Calculated properties

Calculations on substitutional technetium on the aluminum site in alpha-Al2O3 (R-3c) (ground-state configuration in each charge state) with r²SCAN (remark: not checked against measurements) yield a charge-state +1 relaxation volume, Fermi level pinned to the valence band edge of 7.3 Å^3 and a relaxation volume of the defect with charge +1, electron chemical potential at the CBM of 15.3 Å^3.

With HSE, we obtain for a defect pair of substitutional aluminum on the silicon site and substitutional vanadium on the silicon site in 4H-CSi (ground-state configuration in each charge state) (remark: not checked against measurements) a charge-state -1 relaxation volume, Fermi level pinned to the valence band edge of 7.5 Å^3, a relaxation volume of the defect with charge -1, electron chemical potential at the CBM of 7.1 Å^3, a strain derivative of the defect formation energy, dE_f/dε, for biaxial tension in the (001) plane, q = -1, E_F at the VBM of -200 meV/%, a strain derivative of the defect formation energy for uniaxial stress along [100] (tensile strain positive), charge state -1, E_F at the VBM, minimum over defect orientations of -84 meV/% and a maximum strain derivative of the defect formation energy over orientations, uniaxial tension along [100], charge state -1, Fermi level at the VBM of -69 meV/%.